[DFT (PBEsol)] B2AsSb [P-4m2], +1% biaxial strain in the (100) plane: Voigt–Reuss–Hill shear modulus = 100.2 GPa, Hill-averaged Young's modulus = 231.4 GPa, strain energy per atom = 2.817 meV atom⁻¹, mean in-plane stress σ∥ (positive = tensile) = 2.912 GPa, Poisson's ratio (Hill) = 0.155